Formula & Case & Theory & Remark & Shortest bond from adsorbate Ru to surface B [Å] & Shortest bond from adsorbate Ru to surface Ru [Å] \\
\hline
single Ru adatom on Ru(0001) with B preadsorbed at 23.6 × 10¹⁴ atoms/cm² & 1.02 nm² cell & rev-vdW-DF2 & the layer has a lower arrangement that the search missed; the search may have missed a lower arrangement of the layer & 2.12 & 2.55 \\